Simulation summary

RPBE//r2SCAN+rVV10 predicts that the reaction NiCp2 → Ni(C5H5)* + C5H5* (NiCp2 = bis(cyclopentadienyl)nickel) on bare Ru(0001) (1.01 nm² cell) (remark: not checked against measurements) has an energy change from isolated reactants to adsorbed products, surface annealed of -1.28 eV. rev-vdW-DF2 gives the surface step Si2H6* + Cl* → SiH3SiH2* + HCl* on an Mo(110) slab carrying 8.9 preadsorbed Cl atoms per nm² (surface cell area 1.12 nm²) (remark: not checked against measurements; an adsorbed state may be short-lived) a reaction energy at infinite separation of the adsorbed species of 0.61 eV.